r²SCAN predicts that orthorhombic Hg2Cs (Imma) has an unscreened Drude ħω_p of 2.76 eV, a minimum unscreened ħω_p over polarizations of 2.49 eV, an energy of the lowest plasmon mode of 6.22 eV, an opaque-surface solar absorptance α_sol of 62 %, a light transmittance τv of a 10 nm layer of 64 % and a spectral width of the indefinite-permittivity range of 0.00 eV.